According to r²SCAN+rVV10, double perovskite barium magnesium tungstate has a G of 86 GPa and a Young's modulus E of 215 GPa.

According to r²SCAN+rVV10, Ca$_5$Sn$_2$Bi (I4/mcm, No. 140) has a G of 28 GPa and a Young's modulus E of 68 GPa.

According to DFT-r2SCAN, Ce$_2$Ru$_3$Ir$_3$B$_4$ (P2/m, No. 10) has a G of 141 GPa and a Young's modulus E of 355 GPa.

According to DFT-r2SCAN, ZnBeTe$_2$ (P$\bar{4}$m2, No. 115) has a G of 32 GPa and a Young's modulus E of 81 GPa.

According to DFT-r2SCAN, orthorhombic beta-lithium aluminate has a G of 63 GPa and a Young's modulus E of 156 GPa.

At the DFT-r2SCAN level, TaNbTc$_2$ (Fm$\bar{3}$m, No. 225) shows a G of 132 GPa and a Young's modulus E of 338 GPa.

According to DFT-r2SCAN, Sr$_5$Nb$_4$O$_{15}$ (P$\bar{3}$c1, No. 165) has a G of 67 GPa and a Young's modulus E of 171 GPa.

At the DFT-r2SCAN level, Ti$_2$AlSb$_3$ (P$\bar{4}$m2, No. 115) shows a G of 72 GPa and a Young's modulus E of 174 GPa.